Simulation summary

Crystal & Space group & Case & Theory & Remark & Result \\
\hline
Ga4Al3Sb7 & P1 & neutral Al vacancy (site 1 of 2), 28-atom cell, from the pure elements & SCAN & doubtful: it includes the strain energy of another functional's geometry & formation energy 2.6 eV \\
wolframite-type magnesium tungstate & - & substitutional P impurity at the O site (next to 1 W), sublattice concentration 1/16 & r²SCAN+rVV10 & - & net spin moment of the cell 1 μB; largest spin moment on one atom 0.367 μB \\